Computed values

PBEsol on rescaled r2SCAN geometries gives a freestanding 1.28 nm (100) film of nickel monosilicide (NiSi) (No. 62) (20 atomic planes, both surfaces ending in Si 0.87 Å above the adjacent Ni plane as cut, ordered O overlayer adsorbed on the upper surface at a coverage of 5.4 atoms nm⁻²) (remark: not checked against measurements) an adsorption energy per O atom relative to ½ O2 (negative = bound, no ZPE) of -3.20 eV. r²SCAN predicts that a freestanding 0.87 nm (111) film of titanium disilicide (TiSi2) (No. 70) (shortest axis a, longest axis c, slab of 14 atomic planes terminated by Si on both sides, cut 0.28 Å above the next Si plane, top face carrying an ordered O layer at 4.4 atoms nm⁻²) (remark: not checked against measurements; partly reconstructed from the ideal cut; for the clean film: partly reconstructed from the ideal cut) has an adsorption energy per O atom relative to ½ O2 (negative = bound, no ZPE) of -3.88 eV.